Simulation summary

Within rev-vdW-DF2//r2SCAN+rVV10, H2O adsorbed on a full inhibitor layer of 3-hexyne (bound by hexyne → C6H9* + ½ H2; 2.8 per nm²) on pristine TiN(100) (1.78 nm² surface unit cell) (remark: r2SCAN+rVV10 missed its lab check on layers' densities and losses) is found to have an E<sub>ads</sub> of the molecule (negative = bound) of -0.99 eV.